Simulation summary

Q: What does AM05 give for Ag substituting for Pd (10-fold site) in Pd2GeSi in P4mm (1 in 16) (remark: doubtful: it includes the strain energy of another functional's geometry)?
A: The energy of substitution is 1.77 eV.

Task: estimate the MS-B86bl result for orthorhombic BaInGaO4 (barium indium gallium oxide) in Imma, no. 74.
Answer: ΔHf -1.79 eV atom⁻¹

Task: estimate the HSE06 result for a Sr-on-La substitution in tetragonal LaRhP (lanthanum rhodium phosphide) in I4_1md, no. 109 (substitution level 1/10).
Answer: near-Fermi-level density of states (DOS, window half-width ≈ 0.4 eV) 0.417 states/eV per atom

Q: What does HISS give for hexagonal Zr-Ir-Pd-Al compound Zr3Ir2PdAl3(10-10) in P-62m, no. 189 (slab thickness = 12.3 Å) (remark: doubtful: it includes the strain energy of another functional's geometry)?
A: The γ_surf is 2.42 J/m².